Simulation summary

crystal & space group & case & theory & remark & E$_{f}$ [eV] \\
\hline
orthorhombic LiMnPO$_{4}$ (lithium manganese(II) phosphate) & No. 63 & neutral V$_{\mathrm{P}}$, 28-atom host supercell, chemical potentials taken from the elemental phases & GGA-PBEsol & not the ground state & 6.25 \\
monoclinic ZrTi$_{2}$SnS$_{8}$ & No. 10 & neutral Sn$_{\mathrm{Ti}}$ (site 2 of 2), 24-atom host supercell, chemical potentials taken from the elemental phases & r²SCAN+D3(BJ)-ATM & - & 3.37 \\
orthorhombic ZnSbI & No. 63 & neutral Zn$_{\mathrm{i}}$, 30-atom host supercell, chemical potentials taken from the elemental phases & r²SCAN+D4 & - & 1.57 \\
Na2CaP2O7 & P-1 & neutral Na vacancy (4-fold site), 48-atom cell, from the pure elements & MACE-MPA-0+D3(BJ) (machine-learned potential) & - & 3.40 \\